Simulation summary

MnAu₅ [P6̄2m, hexagonal], +6.75% shear deformation between [0001] and [11̄00] by MS-PBEl -> density of states within about 0.2 eV of the Fermi level 0.347 states/eV per atom, spin polarisation near the Fermi level -18.00 %, largest spin moment on one atom 4.254 μB
LaCu2BiO2Se2 [P4mm], +0.5% biaxial strain in the (100) plane by r²SCAN+D3(BJ) -> calculated smallest direct gap 0.540 eV
YTiNi₄Ga₂ [P6̄m2, hexagonal] by GGA-PBEsol -> formation energy -0.5 eV/atom
Al₅P₂As₂Sb [R3m, rhombohedral] by PBE0 -> calculated band gap 1.6 eV